Simulation summary

When orthorhombic TiIrGeSi in Cmmm, no. 65 (in the unit cell of RuIrGeSi) is calculated with r2SCAN+SOC, the near-Fermi-level density of states (DOS, window half-width ≈ 0.2 eV) is 0.641 states/eV per atom.